Computed values

Q: What does PBE give for a (0001)-oriented surface of D019 Ni3Sn (d_slab = 6.3 Å) (remark: doubtful: it includes the strain energy of another functional's geometry)?
A: The surface energy γ is 1.3 J/m^2.

Q: What does PBEsol give for a (001)-oriented surface of alpha-zirconium monosilicide (d_slab = 5.3 Å)?
A: The surface energy γ is 2.5 J/m^2.

Q: What does LDA give for a (11-20)-oriented surface of Ba1 Sn5 (P6/mmm) (d_slab = 5.3 Å) (remark: doubtful: it includes the strain energy of another functional's geometry)?
A: The surface energy γ is 0.5 J/m^2.

Q: What does rev-vdW-DF2 give for a (0001)-oriented surface of C40 molybdenum disilicide (d_slab = 8.8 Å) (remark: doubtful: it includes the strain energy of another functional's geometry)?
A: The surface energy γ is 2.3 J/m^2.

Task: estimate the PBEsol result for a (110)-oriented surface of vacancy-ordered double perovskite cesium tin(IV) chloride (Fm-3m) (d_slab = 14.6 Å).
Answer: surface energy γ 0.1 J/m^2

Task: estimate the LDA result for the (001) surface of HfTiO4 (P21) (5.0 Å film) (remark: doubtful: it includes the strain energy of another functional's geometry).
Answer: surface energy γ 2.7 J/m^2

Q: What does MEAM (force field) give for a (10-10)-oriented surface of Li5 Mg1 (P-62m) (d_slab = 13.7 Å) (remark: doubtful)?
A: The surface energy γ is 0.4 J/m^2.

Task: estimate the PBE result for a (001)-oriented surface of orthorhombic silver selenide (d_slab = 3.8 Å).
Answer: surface energy γ 0.2 J/m^2